Task: estimate the DFT (PBEsol) result for the O_i^{×} defect in B1 CeAs (32-atom cell, As-rich growth conditions).
Answer: energy of formation -3.39 eV

Task: estimate the DFT (LDA) result for the (010) surface plane of FeNiB2 [Amm2, No. 38] (5.6-Å-thick slab).
Answer: E_surf 3.53 J/m^2

Task: estimate the DFT (PBE) result for Mg2Cd6S3Se5 [Cm, No. 8].
Answer: average bond length from Mg to its 4 closest atoms 2.568 Å

Task: estimate the DFT (PBEsol) result for the Si_Ga defect in 2H-GaP (doped at 1 in 18, biaxially strained by -0.75% in the (0001) plane).
Answer: cell parameter a 3.804 Å, cell length c 6.319 Å, mean distance between the dopant and its 4 nearest neighbours 2.274 Å and per-atom volume change ΔV/V0 -0.289 %

Q: What does hybrid DFT (HSE06) give for the Bi_Sn defect (site 1 of 3) in SnSiC2 [P3m1, No. 156] (1-in-9 replacement) (remark: doubtful)?
A: The M_tot per cell is 0.500 Bohr magnetons and the maximum site-projected spin moment is 0.068 Bohr magnetons.

Q: What does HSE06@PBE give for a sheet of SnGeSb4Te8 [C2/m, No. 12] (number of layers: 2)?
A: The ionization energy is 4.66 eV.

Q: What does DFT (PBE) give for Zn3AlGaO6 [Pm, No. 6]?
A: The electron effective mass m* is 0.22 m_0.

Q: What does DFT (PBEsol) give for the (010) surface plane of MnFeB2 [Pmc21, No. 26] (4.0-Å-thick slab)?
A: The work function Φ is 5.00 eV.

Task: estimate the DFT (PBEsol) result for the (010) surface of Ti2HfCN2 [Imm2] (4.3 Å film).
Answer: E_surf 1.78 J/m^2

Q: What does rigid-ion Morse (force field) give for Sn3SiO8 [P2, No. 3]?
A: The Debye temperature from elastic constants is 586.3 K.

Q: What does DFT (r2SCAN) give for the (11-20) surface plane of Ge3C [P3m1, No. 156] (7.1-Å-thick slab)?
A: The ionization energy is 4.51 eV.

Q: What does DFT (PBE) give for TiSi [Fm-3m, No. 225]?
A: The volume per atom is 16.5 A^3/atom.

Q: What does DFT (LDA) give for the (10-11) surface plane of hcp Al [P63/mmc, No. 194] (10.9-Å-thick slab)?
A: The DOS within ~0.2 eV of EF is 0.482 states/eV per atom.

Q: What does DFT (PBEsol) give for the (11-20) surface plane of Hf5Zr [P-6m2, No. 187] (7.9-Å-thick slab) (remark: doubtful)?
A: The DOS within ~0.2 eV of EF is 0.822 states/eV per atom.

Q: What does vdW-DF-cx give for the V_Sn^{×} defect in α-SnO (32-atom simulation cell, +0.5% equibiaxial strain parallel to (001))?
A: The DOS within ~0.4 eV of EF is 0.129 states/eV per atom.

Q: What does DFT (PBEsol) give for ScInSi2O7 [C2, No. 5]?
A: The volume per atom is 11.8 A^3/atom.

Q: What does DFT (PBEsol) give for TiO2 [P3221, No. 154]?
A: The ⟨ε∞⟩ is 3.664, the static refractive index n(0) averaged over directions is 1.914 and the Δn (ne − no) is 0.036.
As measured, TiO2 (anatase, I41/amd) has a refractive index of 2.5 (visible light, approximate average value). As measured, TiO2 (rutile, P42/mnm) has an electronic permittivity of 7 and a size of the birefringence of 0.287 (at 589 nm).

Q: What does DFT (PBEsol) give for the (0001) surface of trigonal Te [P3121] (11.9 Å film) (remark: doubtful: the gap is so narrow that the bands may be crossed or inverted)?
A: The calculated smallest valence-to-conduction band gap at the same k-point is 0.624 eV.
Measurements on bulk Te (P3121) find a band gap of 0.33 eV (298 K).

Q: What does DFT (PBEsol) give for the Sn_Al defect (next to 3 C and 2 O) in Al2CO [P-6m2, No. 187] (1-in-16 replacement)?
A: The cell parameter a is 3.519 Å, the cell length c is 4.162 Å, the mean distance between the dopant and its 5 nearest neighbours is 2.168 Å and the per-atom volume change ΔV/V0 is 5.927 %.

Task: estimate the DFT (PBE) result for the (11-20) surface plane of Hg5S3Te2 [R3m, No. 160] (6.6-Å-thick slab).
Answer: calculated smallest valence-to-conduction band gap at the same k-point 1.006 eV

Q: What does DFT (PBE) give for CuGaSSe [P3m1, No. 156]?
A: The DOS within ~0.2 eV of EF is 0.240 states/eV per atom and the mean magnitude of the group velocity on the Fermi surface is 2.399 10⁵ m/s.

Task: estimate the DFT (PBEsol) result for the (100) surface plane of TiTaN [Cmmm, No. 65] (3.5-Å-thick slab).
Answer: work function Φ 3.21 eV

Q: What does DFT (PBE) give for a neutral Y vacancy in YSc3Al2N6 [P3m1] (48-atom cell) (remark: doubtful: the moment doesn't fit the electron count, so bands are partly filled on this k-mesh)?
A: The M_tot per cell is 1.125 Bohr magnetons and the maximum site-projected spin moment is 0.173 Bohr magnetons.

Task: estimate the DFT (PBEsol) result for the V_Be^{×} defect (site 1 of 5) in Be5O4S [R3m, No. 160] (supercell size: 40 atoms) (remark: doubtful).
Answer: M_tot per cell 0.253 Bohr magnetons and maximum site-projected spin moment 0.048 Bohr magnetons